Computed values

La₂FeRhSi₄ (Amm2) was studied in r²SCAN, where its shortest Fe–Si distance equals 2.36 Å, its shortest Rh–Si distance equals 2.36 Å, its d_NN(Si–Si) equals 2.42 Å and its shortest La–Si distance equals 3.18 Å. Within r²SCAN, CoSe₂ (cobalt diselenide) (C2/m) is found to have a shortest Co–Se distance of 2.33 Å. HfNbMo₂ (Fm3̄m) was studied in r²SCAN, where its shortest Hf–Mo distance equals 2.82 Å and its shortest Nb–Mo distance equals 2.82 Å. Within r²SCAN, SrGeOS (Pbcm) is found to have a shortest Ge–O distance of 1.91 Å, a shortest Ge–S distance of 2.37 Å and a shortest Sr–O distance of 2.61 Å. Ag₃Sc₃ZrSe₈ (R3̄m) was studied in r²SCAN, where its shortest Sc–Se distance equals 2.72 Å, its shortest Zr–Se distance equals 2.72 Å and its shortest Ag–Se distance equals 2.87 Å. Within r2SCAN+U, KCo₃Fe(PO₄)₃ (Pnnm) is found to have a shortest P–O distance of 1.51 Å, a shortest Co–O distance of 1.98 Å, a shortest Fe–O distance of 2.03 Å and a shortest K–O distance of 2.75 Å. Mn₄Co₈Al₃Ge (R3̄m) was studied in r²SCAN, where its shortest Mn–Co distance equals 2.42 Å, its shortest Co–Ge distance equals 2.43 Å and its shortest Co–Al distance equals 2.45 Å. Ca₂Au₁₅Sn₂ (R3̄m) was studied in r²SCAN, where its d_NN(Au–Au) equals 2.76 Å, its d_NN(Sn–Sn) equals 2.86 Å and its shortest Ca–Au distance equals 3.24 Å. Ag3SiSe4 (Pmn21) was studied in r2SCAN+rVV10, where its shortest Si–Se distance equals 2.27 Å and its shortest Ag–Se distance equals 2.55 Å. Ta4Ir5In (Pmmm) was studied in r²SCAN, where its shortest Ta–Ir distance equals 2.77 Å and its shortest Ir–In distance equals 2.85 Å. Within r2SCAN+U, K₃Cu₂MgF₉ (Pmmm) is found to have a shortest Cu–F distance of 1.94 Å, a shortest Mg–F distance of 1.94 Å and a shortest K–F distance of 2.80 Å. TaW2 (C2/m) was studied in r²SCAN, where its d_NN(W–W) equals 2.73 Å and its shortest Ta–W distance equals 2.78 Å. Within r2SCAN+rVV10, GaRhO₃ (Cmc2₁) is found to have a shortest Ga–O distance of 1.81 Å and a shortest Rh–O distance of 2.03 Å. Within r²SCAN, Ti₃W(PO₄)₆ (R3) is found to have a shortest P–O distance of 1.51 Å, a shortest W–O distance of 1.88 Å and a shortest Ti–O distance of 1.90 Å. monoclinic cobalt monogermanide (C2/m) was studied in r²SCAN, where its shortest Co–Ge distance equals 2.35 Å. Within r²SCAN, LaAgZn (Imm2) is found to have a shortest Ag–Zn distance of 2.72 Å, a shortest La–Zn distance of 3.20 Å and a shortest La–Ag distance of 3.23 Å.